DFT results

Task: estimate the rev-vdW-DF2 result for W diffusion along the coincidence interface of Ru(0001) with two sheets of graphene (13:16 surface unit cell match, twist angle 13.9°, graphene strain -1% and -1%) (remark: the same calculation in r2SCAN missed its lab check; an idealized interface).
Answer: segregation energy relative to the most stable site in bulk Ru (negative = favourable) -0.36 eV

Task: estimate the r2SCAN meta-GGA result for boundary diffusion of Mo in hcp Ru along the (10-11)[1-210] symmetric tilt boundary (remark: this method missed its lab check).
Answer: segregation energy relative to the most stable site in bulk Ru (negative = favourable) -0.23 eV

Q: What does RPBE give for diffusion of O along the Ru(0001)–TiN(111) coincidence boundary, TiN being Ti-terminated (surface cell ratio 16:13, misorientation 13.9°, ε1 = 0.3% and ε2 = 0.3% in TiN) (remark: the same calculation in r2SCAN missed its lab check; an idealized interface)?
A: The segregation energy relative to the most stable site in bulk Ru (negative = favourable) is -3.43 eV.